First-principles data

Crystal, System, Theory, Remark, Segregation energy E(L1) − E(L8) [eV], Segregation energy from the eighth atomic layer to the second atomic layer (a fourfold site next to two anions) (negative if favourable) [eV], Segregation energy from the eighth atomic layer to the second atomic layer (a threefold site next to one anion) (negative if favourable) [eV], "Segregation energy from layer 8 to layer 4, negative if favorable [eV]", Segregation energy from the eighth atomic layer to the sixth atomic layer (negative if favourable) [eV]
"clean GaAs(001)-c(4×4)β, strained by +3.0% in its plane", "neutral C atom on As's site, 1.35 nm² cell", RPBE//r2SCAN+rVV10, r2SCAN+rVV10 missed its lab check; may include the trapping of the dopant's carrier, 0.02, -0.16, -0.11, -0.49, -0.03